Calculated properties

Crystal	System	Functional	Remark	Zn 2p XPS binding energy shift vs. the mean over Zn atoms in the defect-free film [eV]
amorphous InGaZnO4 (cooled at 3 K/ps)	Zn atom (neighbours O at 1.96, 2.02 and 2.03 Å; H at 1.61 Å; nearest metal Zn at 2.65 Å; 1.61 Å from the defect) at an O vacancy holding one H (charge -1; as H on metal; the missing O was bonded to 2 In, 1 Ga and 1 Zn; nearest metals In at 1.3 Å, In at 2.1 Å, Ga at 2.3 Å, Zn at 2.7 Å and Ga at 3.4 Å)	HSE06 ΔSCF on r2SCAN geometries	not checked against measurements; a learned potential made the glass; metals trap two of the electrons, and in HSE06 such forms are almost never as stable as charge +1; without the cell's charged background, about 0.2 eV higher per unit of positive charge	0.24